With r2SCAN+D3(BJ), we obtain for trigonal Sn2S3Se [P3m1] (+1% biaxial strain in the (0001) plane) a theoretical energy band gap of 1.09 eV.
With DFT-PBEsol, we obtain for tetragonal VRuCu2 [P4/mmm] (remark: without LO-TO splitting) a highest phonon wavenumber at q = 0 (without LO–TO splitting) of 266 cm^-1.
Calculations on trigonal Cu4Ag3Sn3 [P3m1] (on the lattice of Cu4In3Sn3) with DFT-PBEsol yield a reflectance at 589 nm of 79.72 %, a refractive index at 589 nm of 1.248, an extinction coefficient k at 589 nm of 4.422, a refractive index at 193 nm of 0.719 and an extinction coefficient k at 193 nm of 1.612.
With vdW-DF, we obtain for trigonal InAl3N3As [P3m1] a theoretical energy band gap of 0.00 eV.
With Stillinger-Weber (force field), we obtain for Cd5Hg2S7 [R3m] (remark: without LO-TO splitting) a highest phonon wavenumber at q = 0 (without LO–TO splitting) of 380 cm^-1.
Calculations on C14H8N2Se3 [Pca21] (at 2 GPa) with r2SCAN+D4 yield a reciprocal of the direction-averaged inverse hole effective mass of 3.622 m0.
Calculations on orthorhombic Co2RhNi2Al5 [Amm2] with MS1 (remark: doubtful: it includes the strain energy of another functional's geometry) yield a formation energy from the elements of -0.77 eV/atom.
Calculations on Ti2WP2 [P4/mbm] with DFT-r2SCAN yield a formation energy from the elements of -0.93 eV/atom.